Computed values

DFT-r2SCAN predicts that Li$_{3}$HTe in Pm$\bar{3}$m has an E$_{hull}$ of 29 meV per atom, a cohesive energy of 2.74 eV/atom, a crystallographic density D$_{x}$ of 3.36 g/cm³ and a SOC-corrected formation energy of -0.871 eV/atom.
DFT-r2SCAN gives La$_{4}$Pd$_{5}$Pt$_{2}$ in P2/m a computed electronic band gap E$_{g}$ with SOC included of 0.00 eV.
r2SCAN+rVV10 gives Fr$_{3}$H$_{2}$F in Immm a nearest-neighbour bond length d(Fr–F) of 3.06 Å and a nearest-neighbour bond length d(Fr–H) of 3.14 Å.
DFT-HSE06 predicts that CuBrCl in Cm has a computed energy band gap of 2.38 eV.